Simulation summary

[PET-OMat-S (machine-learned potential)] barium bismuth bromide (Ba2BiBr) (space group R-3m), -2% biaxial strain in the (0001) plane: strain energy = 4.541 meV/atom, mean biaxial stress (tension positive) = -0.808 GPa
[MS1] CB4Cl6O (space group R3m) (remark: doubtful: it includes the strain energy of another functional's geometry): enthalpy of formation = -0.7 eV per atom
[r2SCAN] V-Cu compound V5Cu (space group P4/mmm), on the lattice of Nb5Cu: calculated band gap E_g = 0.0 eV
[r2SCAN+rVV10] bismuth chromium chloride (BiCrCl6) (space group C2) (remark: doubtful): hole effective mass (harmonic mean over directions) = 2.543 m₀
[TM] Fe-Co-In compound FeCo4In5 (space group P4/mmm): D(E) averaged from about 0.2 eV below to about 0.2 eV above E_F = 0.683 states/eV per atom, largest local magnetic moment (spin contribution) = 2.314 Bohr magnetons
[HSE06] rubidium uranium fluoride (RbUF6) (space group R-3): V/N = 19 Å³/atom
[r2SCAN] tungsten carbide (W4C3) (space group R-3m): enthalpy of formation = 0.2 eV per atom
[HSEsol] bismuth manganese aluminum oxide (Bi2MnAlO6) (space group P4/mmm): net magnetization = 0.4 μB per atom
[HSE06] HfZr2TiO8 (space group C222): calculated band gap E_g = 4.5 eV
[PBEsol] cesium gallium cadmium chloride (CsGaCdCl6) (space group P312): B_0 = 18 GPa
[GLLB-SC] lead cadmium sulfide (PbCdS2) (space group P3m1), on the lattice of PbCdSe2 (remark: doubtful: a control may not isolate what it is meant to, or may not be quite as described): hole effective mass (harmonic mean over directions) = 1.010 m₀
[rSCAN] hexagonal diamond tin: D(E) averaged from about 0.2 eV below to about 0.2 eV above E_F = 0.029 states/eV per atom
[r2SCAN] Cd3SnSi2O8 (space group C2/m): V/N = 14 Å³/atom
[PBEsol] Na9NTe3 (space group Pm-3m): enthalpy of formation = -0.6 eV per atom
[PBEsol] BaHfSb2O8 (space group P-3m1): elastic stiffness c33 = 91.23 GPa, elastic stiffness c44 = 17.56 GPa, ν_H = 0.332, isotropic aggregate V_P = 4.179 km s⁻¹, transverse acoustic velocity v_T in polycrystalline form = 2.098 km s⁻¹, Debye temperature (elastic) = 268.8 K
[PBEsol] CuWO3F2 (space group P21/m), at 16 GPa: net magnetization = 0.1 μB per atom
[LDA] mercury selenide (space group P6_3/mmc): reflectance at 589 nm = 34.07 %, refractive index at a wavelength of 589 nm = 3.375, extinction coefficient at 589 nm = 1.155, refractive index at a wavelength of 193 nm = 1.432, extinction coefficient at 193 nm = 1.665 [observed: HgSe (F-43m): refractive index = 3.46 (at 589 nm)]
[PBEsol] copper zirconium sulfide (Cu2ZrS3) (space group Cc): CBM effective mass = 0.76 m₀
[GFN1-xTB (tight binding)] NiAs-type beryllium selenide: V/N = 15 Å³/atom
[LDA] platinum(II) sulfide (space group P6_3mc): enthalpy of formation = -0.1 eV per atom [observed: PtS (cooperite, P42/mmc): formation enthalpy = -81.6 kJ/mol]
[PBEsol] hexagonal La2O3 (space group P-3m1), +3.6% shear strain between [0001] and [1-100]: strain energy = 4.252 meV/atom, σ_shear = 2.387 GPa
[HSEsol] titanium platinum silicide (TiPtSi) (space group Pnma): calculated band gap E_g = 0.0 eV
[PBEsol] copper niobium oxide (CuNbO3) (space group C2/m), +1% uniaxial strain along [001]: strain energy = 0.070 meV/atom, σ (uniaxial, tension positive) = 0.776 GPa
[rVV10] vanadium molybdenum telluride (V2MoTe6) (space group P-1): V/N = 26 Å³/atom
[HSE06] CsRbPtH4 (space group I-4m2): CBM effective mass = 0.66 m₀
[PBEsol] strontium nickel chloride (SrNiCl6) (space group R-3) (remark: doubtful: two programs disagree under PBEsol): hole effective mass (harmonic mean over directions) = 3.291 m₀
[HSE06] iron iridium cobalt silicide (Fe4IrCoSi2) (space group P-4m2): V/N = 12 Å³/atom
[PET-OMat-S (machine-learned potential)] Mg-Sc-Ni compound Mg2ScNi9 (space group R-3m): shear modulus (VRH average) = 66.64 GPa, Hill-averaged Young's modulus = 173.0 GPa, elastic stiffness c11 = 238.1 GPa, elastic stiffness c12 = 103.0 GPa, elastic stiffness c13 = 86.24 GPa, elastic stiffness c33 = 260.6 GPa
[HSE06] Cr7Ge (space group Pm-3), +2% biaxial strain in the (111) plane: D(E) averaged from about 0.2 eV below to about 0.2 eV above E_F = 0.477 states/eV per atom, strain energy = 8.738 meV/atom, mean biaxial stress (tension positive) = 6.010 GPa
[PBEsol] barium lanthanum manganese sulfide (BaLaMn2S5) (space group P4/mmm), +1.5% biaxial strain in the (001) plane, other dimensions held: net magnetization = 1.0 μB per atom
[PBEsol] Hf-Ta-Ni compound Hf3TaNi4 (space group P4/mmm): volumetric mass density = 13.04 g/cm^3, nearest-neighbor distance averaged over all atoms = 2.663 Å, a-axis length = 3.113 Å, average Ni-site bond length (first coordination sphere) = 2.806 Å
[LDA] vanadium molybdenum oxide (VMo2O8) (space group P-3m1): net magnetization = 0.1 μB per atom